When monoclinic Sr-Ca-Bi compound SrCaBi3 (C2/c) is calculated with GGA-PBEsol, the calculated band gap is 0.00 eV. When rhombohedral titanium nitride bromide (R-3m) is calculated with PBEsol+DMFT, the largest lasting moment of a d shell in the paramagnet is 0.000 μB and the largest instantaneous moment of a d shell is 1.315 μB.